Computed values

SnTiHf (space group P6₃/mmc, No. 194) by TM (remark: doubtful: it includes the strain energy of another functional's geometry) => enthalpy of mixing ΔH_mix from the P63/mmc end members Ti₂Sn and Hf₂Sn 77.2 meV per atom